Simulation summary

Within r²SCAN, MgAl$_{36}$N$_{36}$ in P3m1 (no spin) is found to have a ρ of 3.24 g/cm³ and an atomization energy per atom of 5.63 eV per atom.

Within r²SCAN, Mg$_{5}$Ga$_{2}$ (pentamagnesium digallide) in Ibam is found to have an E$_{f}$ of -0.14 eV per atom. Experimentally, it has a formation enthalpy of -76.3 kJ/mol (referred to solid Mg and solid Ga).